First-principles data

compound & symmetry & system & observed & method & remark & result \\
\hline
beta-ditantalum nitride & - & (11-21) face & - & r2SCAN meta-GGA & - & E_vac − EF 4.2 eV \\
monoclinic Bi2OSe2 & C2/m & - & - & phonons at Γ and the response to a field (r²SCAN+rVV10) & - & AMSET input static dielectric constant ε0 32.8; polar phonon effective energy ħω_eff 25 meV \\
tetragonal TiWCu & P4/nmm & (103) face & - & r2SCAN meta-GGA & - & E_vac − EF 4.5 eV \\
rhombohedral ZnGa4As4S & R3m & carriers: electrons & - & HSE06 with spin-orbit coupling where it matters, over all directions & - & conduction-band effective mass 0.10 m₀ \\
TlFeMo2O8 & Pnma & - & - & derived from Berry phases for the Born charges (r²SCAN+U) & - & largest principal value of Z*(Mo) 4.82 e \\
rhombohedral As8S3 & R-3m & - & - & r²SCAN+D4 & - & G-modulus 15 GPa; tensile modulus 38 GPa \\
rhombohedral Ga3O3N & R-3m & - & - & Boltzmann equation in the hybrid HSE06 & - & wave-like tunneling fraction of κL at room temperature from the Boltzmann transport equation with HSE06 3.51 %; ratio of κL along the most conductive direction to that along the least conductive at room temperature (Boltzmann transport, HSE06) 1.02; LTC in the most thermally resistive direction at room temperature from the phonon Boltzmann equation at the HSE06 level 14.48 W/mK; average phonon linewidth-to-frequency ratio at room temperature from the Boltzmann transport equation with HSE06 2.07 %; direction-averaged lattice thermal conductivity κ_lat at room temperature from the HSE06 phonon BTE 14.57 W/mK; directionally averaged HSE06 κL at room temperature with 20 nm grains 4.13 W/mK \\
tetragonal Tb2PbTe & I41/amd & - & - & HSE06 hybrid DFT & - & cell volume per atom 30 Å^3/atom \\
orthorhombic Rb2Au3Sb4 & Fmmm & - & - & r2SCAN meta-GGA & - & net magnetization 0.0 Bohr magnetons per atom \\
tetragonal CaMnC & P42/nnm & - & - & r2SCAN meta-GGA & - & bulk modulus K 71 GPa \\
KAgZrTe3 & P21/m & - & - & HSE06 hybrid DFT & - & computed lowest direct bandgap 0.75 eV \\
trigonal ScTiO & P3m1 & - & - & r2SCAN meta-GGA & the magnetic order is undecided & maximum on-site magnetic moment 0.64 μB; magnetisation μ0M 0.00 T; absolute DOS spin polarization at EF 0.00 %; lowest energy among non-FM spin configurations, referenced to FM -3 meV per magnetic atom \\
yavapaiite-type BaGe(PO4)2 & - & - & - & r2SCAN meta-GGA & - & conduction-band effective mass 0.65 m₀ \\
vanadium dioxide(B) & - & - & - & r2SCAN meta-GGA & - & width of the energy window where the principal components of Re ε differ in sign 0.08 eV; C* 13; lightness in CIE L*a*b* colour space 46; color coordinate a* 12; CIELAB yellow-blue coordinate b* -5; lowest plasma energy Ep over electric-field directions 0.66 eV \\
hexagonal TmMgGa & P-62m & (11-20) face & - & r2SCAN meta-GGA & - & specific surface energy 1.3 J/m² \\
rhombohedral ZrTi4C5 & R-3m & spin-unpolarized & - & r2SCAN meta-GGA & - & cell volume per atom 11 Å^3/atom \\
tetragonal Ni5InAl4 & P4/mmm & - & - & r2SCAN meta-GGA & - & computed energy band gap 0.0 eV \\
SrZn2As2 & P-3m1 & - & - & r²SCAN+rVV10 & - & net magnetization 0.0 Bohr magnetons per atom \\
rhombohedral Ti4CN3 & R-3m & - & - & PBEsol with the coupling to phonons & - & γ 10.06 mJ/(mol K²) \\
rhombohedral Mg4Se3S & R3m & - & - & strained cells' stresses (r²SCAN) & - & longitudinal modulus CL as entered in AMSET 76 GPa \\
HfNbInC & P-3m1 & - & - & the Boltzmann equation for a metal (on r²SCAN's electron-phonon coupling, with PBEsol's spin-orbit correction) & - & r2SCAN electron mean free path at room temperature, including any spin-orbit correction 11.5 nm; intrinsic (phonon-limited) resistivity ρe-ph at room temperature (r²SCAN plus SOC correction, if any) 36.98 uOhm cm; 300 K resistivity of 8-nm-wide square nanowires from r2SCAN, corrected for spin-orbit interaction where applicable 56.9 uOhm cm; electron Drude lifetime τD at room temperature from r2SCAN, with spin–orbit correction if any 20.7 fs; resistivity anisotropy ρ_max/ρ_min 2.26; phonon-limited resistivity along the most conductive direction at room temperature 30.10 uOhm cm \\
Sc2S3 & Immm & - & Sc2S3 (Fddd): formation enthalpy -1171.5 kJ/mol (298 K) & r2SCAN meta-GGA & - & formation enthalpy -2.2 eV/atom \\
trigonal YCuSeS & P3m1 & - & - & HSE06 hybrid DFT & - & computed energy band gap 2.3 eV \\
orthorhombic LuPd2Si & Pnma & (110) face & - & r2SCAN meta-GGA & - & specific surface energy 1.5 J/m² \\
tetragonal RbCuO & I4/mmm & - & - & r²SCAN+U+rVV10 & - & ρ 4.31 g/cc; energy above the lowest-energy combination of other phases -56 meV/atom \\
triclinic BaGa2GeS6 (BGGS) & P1 & - & - & r²SCAN with independent particles and HSE06's gap & - & Abbe number 17.9; polarization anisotropy of the absorption onset 0.10 eV; high-frequency dielectric constant ε∞ in the independent-particle approximation 5.30; photovoltaic efficiency limit for an absorber thickness of 500 nm 0.0 %; absorption coefficient at 589 nm 0.00 per μm \\
orthorhombic K3Ni2O4 & Cmcm & - & - & r²SCAN+U & - & bulk modulus K 48 GPa \\
Sr2PdO3 & Immm & - & - & TASK & - & TASK-calculated energy separation between the lowest direct gap and the fundamental gap 0.48 eV \\
orthorhombic Nb2Ge & Pnma & - & - & r2SCAN meta-GGA & - & cell volume per atom 17 Å^3/atom \\
orthorhombic Ba3Pt4Bi4 & Immm & - & - & r²SCAN+rVV10 & - & cell volume per atom 29 Å^3/atom \\
orthorhombic Mo2TeSe3 & Pbcm & temperature: 300, bands: hse06, carriers: electrons, doping: 19 & - & strained cells' stresses (r²SCAN+rVV10) & - & longitudinal modulus CL as entered in AMSET 88 GPa \\
orthorhombic Fe5B2 & Cmmm & (010) face & - & r2SCAN meta-GGA & - & specific surface energy 2.7 J/m² \\